Calculated properties

[one-shot HSE06 on r²SCAN+rVV10 orbitals and geometries] unsupported (111) nanosheet comprising 3 cationic layers of orthorhombic Pca21-HfO2, polar c axis, 4 O replaced by 2 F apiece on each surface per 45 Å² cell, faces labeled by the as-cut polarization (remark: not checked against measurements; the film left that phase as it relaxed, and what it became depends on the search; the k-mesh can miss a band edge): ionization potential (IP) on the positive-polarization side = 9.87 eV, E_vac − E_VBM at the negative polar surface = 9.44 eV, electron affinity of the positive polar surface = 3.60 eV, EA of the negatively polarized surface = 3.18 eV, computed E_g (counting any surface states) = 6.3 eV
[one-shot HSE06 on r²SCAN+rVV10 orbitals and geometries] T-phase (P42/nmc) Hf0.5Zr0.5O2 (110) film with 8 layers of metal ions and vacuum on both sides, orientation referred to a 3.6 Å × 3.6 Å × 5.2 Å cell, cation planes alternately Hf and Zr, 2 surface O per 26 Å² on each face replaced with 2 F apiece (remark: not checked against measurements; it may have no barrier to the lower form; only metastable; the k-mesh can miss a band edge): depth of the valence band maximum below the higher of the two surface vacuum levels = 8.77 eV, ionization energy (IE) on the side with the lower vacuum energy = 8.70 eV, electron affinity E_ea of the termination with the higher vacuum energy = 2.88 eV, electron affinity of the surface with the lower vacuum level = 2.81 eV, computed E_g (counting any surface states) = 5.9 eV
[r²SCAN+rVV10] vacuum-separated ZrO2 (110) slab containing 8 cation layers and constructed from the monoclinic structure (space group P21/c), each face with 1 O exchanged for NH per 39 Å² (remark: not checked against measurements; sensitive to the arrangement of H; the k-mesh can miss a band edge): ionisation energy I (mean of top and bottom faces) = 5.45 eV, electron affinity averaged over both surfaces = 1.55 eV, computed E_g (counting any surface states) = 3.9 eV